the gas-phase reaction Al(N(CH3)2)Br2 → AlHBr2 + CH3NCH2 by CCSD(T)//PBE0-D3(BJ) (remark: the same calculation in ωB97M-V missed its lab check on main-group barriers; the saddle lies below the separated products) → activation enthalpy at 298 K (one step) 167.1 kJ/mol
the gas-phase reaction cyclo[C(CH(CH3)2)CH2CH2C(CH3)CHCH] → cyclo[C(CH3)CH2CH2C(CHCH3)CHCH] + CH3 by PBE0-D3(BJ) → reaction enthalpy at 298 K 265.1 kJ/mol, reaction entropy at 298 K and 1 bar 180 J/(mol K)
N on O's site in amorphous InGaZnO4 (cooled at 3 K/ps), at an O site originally bonded to Ga at 1.84 Å, In at 2.06 Å, In at 2.12 Å by hybrid DFT (HSE06) (remark: a learned potential made the glass; not checked against measurements, and a related check on crystals missed; a single hole may be bound too weakly; one site in one model) → effective correlation energy U 0.25 eV
gas-phase abstraction pathway from Al(CH3)2Cl + H to Al(CH2)(CH3)Cl + H2 by ωB97X-D3(BJ) → C-H distance (reacting bond in the first reactant) 1.10 Å, C-H Mayer bond order (reacting bond in the first reactant) 0.93, Hirshfeld charge on the Al in the first reactant 0.58 e, Hirshfeld charge on the C at the reaction site in the first reactant -0.31 e
neutral Na atom interacting with a neutral W atom in vacuum, lowest-lying state found, measured from the free-atom dissociation limit by scalar-relativistic r2SCAN (remark: not checked against measurements) → interaction energy (0.25 Å apart) 7762.9 eV, interaction energy (0.3 Å apart) 4952.3 eV, interaction energy (0.35 Å apart) 3290.4 eV, interaction energy (0.4 Å apart) 2279.2 eV, interaction energy (0.45 Å apart) 1628.1 eV, interaction energy (0.5 Å apart) 1183.6 eV
Cr-doped polar orthorhombic Hf0.5Zr0.5O2 (Pca2₁) with Cr on 12.5% of cation sites and charge-compensating vacancies on 3.12% of O sites, unstressed, disorder represented by a single Hf14Zr14Cr4O62 quasirandom cell by hybrid DFT (HSE06) (remark: not checked against measurements) → calculated band gap (counting any defect levels) 4.0 eV
reactant complex of the gas-phase ligand exchange MoH2Cp2 + Al(CH3)2Cl → MoHCp2Cl + AlH(CH3)2, multiplicity = 1 by ωB97X-D3(BJ) → Mo-H distance (bond that the reaction breaks) 1.69 Å, Mo-H Mayer bond order (bond that the reaction breaks) 0.70, Al-Cl distance (bond that the reaction breaks) 2.21 Å, Al-Cl Mayer bond order (bond that the reaction breaks) 0.93, Mo-Cl distance (bond that the reaction forms) 3.95 Å, Mo-Cl Mayer bond order (bond that the reaction forms) 0.03
InGaZnO4 (R3m) containing 1.4×10²¹ cm⁻³ of Nb_Ga defects (11.1% of Ga sites), crystal with separate Ga and Zn layers, neutral dopants in a periodic supercell, undoped r2SCAN lattice parameters, C_s site symmetry, without SOC by HSE06 on r2SCAN geometries (remark: not checked against measurements; another form is close in energy, and other methods may prefer it) → share of the conduction band edge on Nb 0.9 %, spin splitting of the conduction band edge (minority minus majority) 0.017 eV